gaseous SnF2(OH), name: difluoro(hydroxo)tin by binary-encounter-Bethe (BEB) theory on G0W0 levels//ωB97X-D3(BJ) (remark: not checked against measurements) -> total cross section for ionization by electron impact at 100 eV 7.71 Å², total cross section for ionization by electron impact at 200 eV 6.69 Å², total cross section for ionization by electron impact at 500 eV 4.23 Å², total cross section for ionization by electron impact at 1000 eV 2.64 Å²
the reaction RuO4* → RuO3* + O* on Ru/Si-terminated CsCl-type RuSi(110) precovered with 4.1 N(CH3)2 per nm², 0.97 nm² cell by harmonic transition-state theory on RPBE//rev-vdW-DF2 (remark: the surface itself rearranges; the layer rearranges into a higher form than its reference, and a lower one may exist; only an estimate, as no saddle converged; may be too fast, as any rise to the separated fragments isn't counted) -> base-10 logarithm of the reaction probability per incident gas molecule at 300 °C, if not blocked by the layer -0.1
amorphous In-Ga-Zn-O (In:Ga:Zn = 2:1:2), O atom (neighbours Zn at 1.95 Å (which has 5 O), Ga at 1.95 Å (5 O), In at 2.06 Å (6 O); 2.4 Å from the defect) at interstitial H (charge -1; as H on metal; nearest metals Ga at 1.7 Å, In at 1.8 Å, Zn at 3.0 Å, In at 3.0 Å and Zn at 3.1 Å) by LAK on r2SCAN geometries (remark: such values missed their lab check; a learned potential made the glass; usually not the lowest form at this charge; includes a lasting rearrangement of the glass) -> electric quadrupole coupling constant C_Q of the O-17 nucleus 4.77 MHz, EFG asymmetry parameter η 0.41
the aqueous conversion of [Cd(C4H5O6)(H2O)6]⁺ (capped trigonal prismatic, singlet, ligand bound by 1 carboxyl O, protonated at alcohol O ×2 and carboxyl O) to [Cd(C4H5O6)(H2O)5]⁺ (octahedral, singlet, ligand bound by 1 carboxyl O, protonated at alcohol O ×2 and carboxyl O), balanced by liquid water; ligand, in any protonation state: L-tartrate by ωB97M-V/SMD//B3LYP-D4 with 12 explicit outer waters and a learned potential's vibrations (remark: not checked against measurements; unsure by about 10 kJ/mol) -> standard Gibbs energy difference (products − reactants) at 25 °C 15.0 kJ/mol
initially unmodified, bare monoclinic WO3(001) in which 1.8 O per square nanometre have each given way to 2 F, reaction O(surface) + F2(g) → 2 F(surface) + 1/2 O2(g), periodic surface cell, 1.08 nm² in area by rev-vdW-DF2//r2SCAN+rVV10 (remark: not checked against measurements) -> average reaction energy from zero to this coverage -3.70 eV
a rearranged form of fluorinated α-Al2O3(1-102), with terminal F and bridging F, after replacing 0.8 O per nm² by 2 F each, 1.22 nm² cell by RPBE//r2SCAN+rVV10 (remark: a rebuilt layer, which a real surface needn't reach) -> vacuum level shift relative to the unmodified surface, referenced to the electrostatic potential deep in the slab 0.90 eV
c-BP, Ag replacing B (Ag_{B}) by DD-RSH-CAM -> closest silver–phosphorus distance, charge state -1 2.24 Å, distance of the Ag atom from the lattice site, charge -1 0.11 Å
Al2O3 on (001) germanium, Ge atom (bonded to 1 N at 1.92 Å and 3 Ge at 2.49 to 2.57 Å; bonded to the added N; 1.8 Å into the Ge from the interface) at a Ge dangling bond (backed by three Ge) with N in place of the Ge (charge -2; 1.2 Å into the Ge from the interface) in a stack by PBEsol ΔSCF on HSE06 geometries (remark: atoms' shifts narrowly missed their lab check; one small model of the interface) -> binding-energy shift of the Ge 2p photoemission line from its mean position in the defect-free Ge interior -0.29 eV, ΔE_init(Ge 2p) relative to the mean binding energy inside the defect-free Ge -0.19 eV, final-state component of the Ge 2p CLS (vs. defect-free Ge interior average) -0.10 eV
α-cristobalite SiO2(101) with 4.9 Q3 silanols (single Si-OH) per nm², reaction O-SnMe(NMe2)2* + O3 → O-Sn(NMe2)2(OOOMe)* (oxidant's insertion; following O-H* + SnMe(NMe2)3 → O-SnMe(NMe2)2* + HNMe2; the grafted Sn is bonded to one O of the surface), slab model with a 1.63 nm² lateral cell by transition-state theory on rev-vdW-DF2//r2SCAN+rVV10 (remark: not checked against measurements; a spin crossing wasn't calculated; a structure isn't fully relaxed; its electronic state is in doubt; one determinant describes ozone poorly; the surface has already gained unpaired spins) -> log10 k_ads→TS (k in s⁻¹) at 100 °C 0.7, log10 k_ads→TS (k in s⁻¹) at 200 °C 3.3, log10 k_ads→TS (k in s⁻¹) at 300 °C 5.0, log10 k_ads→TS (k in s⁻¹) at 400 °C 6.1
amorphous In-Ga-Zn-O (In:Ga:Zn = 2:3:1), Ga atom (with a share of the trapped electrons; neighbours O at 1.94, 1.97 and 2.03 Å; nearest metal In at 2.80 Å; 4.64 Å from the defect) at interstitial H (charge -1; as a hydroxyl; nearest metals Zn at 2.4 Å, Zn at 2.5 Å, In at 2.6 Å, Ga at 2.9 Å and Ga at 3.3 Å) by r2SCAN meta-GGA (remark: such values missed their lab check; a learned potential made the glass; metals trap two of the electrons, and in HSE06 such forms are almost never as stable as charge +1; includes a lasting rearrangement of the glass) -> nuclear quadrupole coupling constant C_Q of ⁷¹Ga -18.4 MHz, EFG asymmetry parameter η 0.79
clean β-Ga2O3(010) surface, C atom (in C4H10Al; bonded to 3 H and C; 2.2 Å above the adsorbate-free surface's top heavy atom) of reacted AlEt3 (split into C4H10Al (on Ga and O) and C2H5 (on Ga)), coverage 0.73 × 10¹⁴ cm⁻² by r2SCAN on r2SCAN+rVV10 geometries (remark: the surface is metastable, as it has a lower form; other products may be lower) -> net Bader charge of the carbon atom in the ground state -0.04 e, q_Bader(C) with the core hole (hole charge included) -1.11 e, adsorbate's uptake of Bader electrons in response to core ionisation (overstates the charge transfer) 0.18
clean rutile GeO2 (110) surface, ordered monolayer of the alcohol C4H10O (R-OH → RO* + H*, R = butyl, H* on a surface anion) by BEEF-vdW on rev-vdW-DF2 geometries (remark: not checked against measurements; sensitive to the slab's thickness; a small difference, which magnifies errors; at one density or more, protons moved, so the layer isn't quite the equation's product) -> differential reaction energy per molecule from 2.80 to 3.74 molecules/nm² (negative = favorable) -1.1 eV, differential reaction energy per molecule from 3.74 to 4.20 molecules/nm² (negative = favorable) 0.3 eV
gaseous NbF4(OtBu), name: (tert-butoxo)tetrafluoroniobium by r2SCAN-D4//ωB97X-D3(BJ) (remark: not checked against measurements) -> vertical IP 11.07 eV, adiabatic IE to a weakly bound cationic complex of fragments 9.77 eV, vertical EA 0.43 eV, adiabatic electron affinity (EA_a) 1.14 eV, VDE (anion) 1.73 eV
the reaction MoBr4* → MoBr3* + Br* on Mo(110) precovered with 7.1 CH3 per nm², 1.12 nm² cell by rev-vdW-DF2 -> Mo-Br bond length in the transition state (breaking bond) 3.04 Å, magnitude of the imaginary frequency at the transition state in the rigid-slab approximation 48 cm-1, total net Bader charge of the adsorbed species in the TS geometry -1.13 e, ZPE correction to the forward barrier -0.02 eV
Al2O3 film on the Al0.25Ga0.75N(0001) substrate, O atom (bonded to 3 Al at 1.84 to 1.86 Å; 2.7 Å from the defect's centre; 5.0 Å into the amorphous Al2O3 from the interface at the Ga face (0001) of Al0.25Ga0.75N) at an O vacancy (charge +2; 3.6 Å into the amorphous Al2O3 from the interface at the Ga face (0001) of Al0.25Ga0.75N) in a stack by PBEsol ΔSCF on HSE06 geometries (remark: atoms' shifts narrowly missed their lab check; one small model of the interface; the glass has partly ordered; includes a wider rearrangement of the stack) -> O 1s core-level shift with respect to the mean binding energy in the interior of a-Al2O3 without the defect 0.92 eV, initial-state (IS) core-level shift ΔEIS of O 1s, with the mean binding energy inside the defect-free amorphous Al2O3 taken as zero 0.95 eV, core-hole relaxation contribution to the O 1s chemical shift vs. the defect-free a-Al2O3 interior average -0.03 eV
amorphous In-Ga-Zn oxide (In:Ga:Zn = 4:1:1), O atom (bonded to 2 In and 2 Zn at 1.95 to 2.20 Å), defect-free, quenched sample 6 by LAK on r2SCAN geometries (remark: such values missed their lab check; a learned potential made the glass; the sign means little, as η is near 1) -> electric quadrupole coupling constant C_Q of the O-17 nucleus 1.85 MHz